formula, space group, case, theory, remark, result, expt.
Ca₃BaSr₂N₂Sb₂, "Fmmm, No. 69", -, DFT-PBEsol, -, bulk modulus B 54 GPa, -
MgV2Cl6, C2/m, -, MACE-MPA-0+D3(BJ) (machine-learned potential), not the ground state; without LO-TO splitting, ω_max(Γ) 323 cm^-1, -
AgIn4Bi, Pm, "Pb substituting for In (site 3 of 4), 12.5% Pb", DFT-HSE06, -, density of states within about 0.4 eV of the Fermi energy 0.379 states/eV per atom, -
Au₈TaZr, "Cmmm, No. 65", -, rev-vdW-DF2, -, E_form -0.17 eV atom⁻¹, -
Ti8Al2C3N3, P3m1, "O substituting for N (site 2 of 3), 16.7% O", DFT-r2SCAN, -, unit-cell parameter a 3.025 Å; lattice parameter c 23.53 Å; avg. dopant–NN distance (6 neighbors) 2.218 Å; relative change in volume per atom 0.132 %, -
ZnIrMg₄, "I4/m, No. 87", "silver-for-iridium substitution (Ag_Ir), 1/10 substitution", DFT-r2SCAN, -, density of states within about 0.4 eV of the Fermi energy 0.394 states/eV per atom, -
ordered SnS₀.₈Se₁.₂, "P3m1, No. 156", "neutral sulfur vacancy (V_S) (site 4 of 4), pure-element reservoirs, 45-atom supercell", r2SCAN+rVV10, -, E_f 1.67 eV, -
PdRbCsH₄, "I4̄m2, No. 119", -, DFT-HSE06, -, Debye temperature from elastic constants 148.5 K, -
IrMoZrHf, "F4̄3m, No. 216", -, DFT-PBEsol, -, density of states within about 0.4 eV of the Fermi energy 0.755 states/eV per atom, -
RhIr₂, -, "(001)-oriented film, ~11 Å thick, outermost Rh replaced by Ag", DFT-r2SCAN, -, density of states within about 0.2 eV of the Fermi energy 1.230 states/eV per atom, -
AlBN₂, "P4̄m2, No. 115", -, DD-r2SCANH, -, calculated maximum bandgap in the neighbourhood of the Fermi energy 4.749 eV; calculated highest occupied to lowest unoccupied eigenvalue gap 4.749 eV, -
Co₂BaB₂, "I4/mmm, No. 139", "neutral boron vacancy (V_B), 25 atoms/cell", DFT-PBEsol, -, density of states within about 0.4 eV of the Fermi energy 0.622 states/eV per atom, -
Mg3Zr, P4/mmm, -, MS2, -, density of states within about 0.4 eV of the Fermi energy 0.590 states/eV per atom, -
DyPd2Sn, Fm-3m, "(110) surface, 9.5 Å film", DFT-PBEsol, -, ⟨dNN⟩ 2.774 Å; slab thickness d between the centres of the outermost atoms 7.882 Å; minimum nearest-neighbour distance 2.749 Å, -
Cd₂MgS₂Se(100), "Imm2, No. 44", t_film = 6.2 Å, DFT-PBEsol, -, surface formation energy 0.49 J m-2, -
La8Au6LiCu, Fmm2, -, BEEF-vdW, doubtful: it includes the strain energy of another functional's geometry, E_form -0.61 eV atom⁻¹, -
gallium phosphide(001), "P4₂/mnm, No. 136", t_film = 7.7 Å, DFT-HSE06, -, VBM depth below vacuum 5.98 eV, GaP (F-43m): ionisation energy 5.83 eV (photothreshold)
wurtz-stannite CdAg₂SiS₄, -, "antimony-for-cadmium substitution (Sb_Cd), 1/4 substitution", DFT-HSE06, -, substitution energy 2.50 eV, -
Ir₉Ti₂Sc, "P4/mmm, No. 123", -, DFT-HSE06, -, density of states within about 0.4 eV of the Fermi energy 0.657 states/eV per atom; G_Hill 185.5 GPa; aggregate Young's modulus Y (VRH) 464.0 GPa; elastic tensor component C11 481.3 GPa; elastic tensor component C12 228.5 GPa; elastic tensor component C13 222.6 GPa, -
silicon monotelluride, "C2, No. 5", "nanosheet, 2-layer", HSE06+D3, -, energy of cleavage 0.18 J m-2, -
Al₂CuTa, "P4/mmm, No. 123", -, DFT-PBEsol, -, density of states within about 0.4 eV of the Fermi energy 0.270 states/eV per atom, -
PrAlO3, R-3c, "(11-20) surface, 5.3 Å film", DFT-HSE06, -, maximum local spin moment 1.902 μ_B, -
AuCu4, Immm, -, DFT-PBEsol, -, volume per atom 12.6 A^3/atom, -
ordered Sc₀.₆₂₅Al₀.₃₇₅N, "P2/m, No. 10", "carbon-for-nitrogen substitution (C_N) (site 2 of 4), 1/16 substitution", r2SCAN+D3(BJ)-ATM, -, substitution energy 4.39 eV, -
GaInNAs(112̄0), "R3m, No. 160", t_film = 7.4 Å, DFT-HSE06, -, E_vac − E_CBM 4.34 eV, -
Hf2Nb2CN2, Imm2, -, DFT-r2SCAN, -, E_form -1.19 eV atom⁻¹, -
AlIn₃NP₃, "Cm, No. 8", -, DFT-HSE06, -, calculated highest occupied to lowest unoccupied eigenvalue gap 0.000 eV, -
aluminum oxide, "P6₃/mmc, No. 194", "neutral aluminum vacancy (V_Al) (6-fold site), 40 atoms/cell", DFT-r2SCAN, -, average nearest-neighbor outward relaxation at the defect site 0.226 Å; largest displacement of a host atom 0.239 Å, -
Ni₃PtSi₅, "P3m1, No. 156", "gallium-for-silicon substitution (Ga_Si) (site 5 of 5), 1/20 substitution", DFT-HSE06, -, substitution energy 0.18 eV, -
Ca₂PbBaTe₄, "P4/mmm, No. 123", -, PET-OMat-S (machine-learned potential), -, volume per atom 36.8 A^3/atom, -
In₄ZnMgO₈, "R3m, No. 160", "cadmium-for-indium substitution (Cd_In) (4-fold site), dopant: Cd, 12.5%", B3LYP, -, calculated highest occupied to lowest unoccupied eigenvalue gap 0.000 eV; net μ_spin per cell 1 μ_B; maximum local spin moment 0.174 μ_B, -
Bi₂ScSeS₃Cl, "Cm, No. 8", -, DFT (LDA), doubtful: it includes the strain energy of another functional's geometry, formation energy referenced to the C2/m phases of ScBi₂S₄Cl and ScBi₂Se₄Cl -0.758 meV atom⁻¹, -